Calculated properties

formula	symmetry	case	theory	remark	result
HfFe2Ge	Fm-3m	-	PBEsol	-	lowest optical phonon at the zone centre (negative if imaginary) 197.2 cm⁻¹
MnNiGe	P63/mmc	spins up-down-up-down	PBEsol	-	largest spin moment on one atom 2.782 μB; energy relative to the parallel start 103.1 meV per Mn atom; density of states within about 0.4 eV of the Fermi level 0.873 states/eV per atom
HgIn₂Pt₃	P4/mmm, No. 123	+3% (001) biaxial strain	PBEsol	doubtful	energy relative to the unstrained cell 2.961 meV/atom
CGe₁₃Si₂	P3m1, No. 156	+1% (0001) biaxial strain	GFN1-xTB (tight binding)	-	density of states within about 0.4 eV of the Fermi level 0.135 states/eV per atom; energy relative to the unstrained cell 2.263 meV/atom; mean in-plane stress, positive in tension 1.543 GPa
Co₂CrMnZr₂	Cmcm, No. 63	-	r2SCAN	doubtful: it relaxed to a cell whose proportions differ from the given one's by over 8%	bulk modulus 130 GPa
CoNiRh₆	I4/mmm, No. 139	-	PBEsol	doubtful	magnetic moment 0.19 μB/atom
Ir₄Mg₃Si	I4/mmm, No. 139	in the unit cell of Ir₄Zn₃Si	r2SCAN	-	mean distance to the nearest neighbour 2.560 Å; mean distance from the Mg site to its first shell of neighbours 2.726 Å
GeIr₈	I4/mmm, No. 139	+2% (110) biaxial strain	r2SCAN	-	strain normal to the (110) plane -2.385 %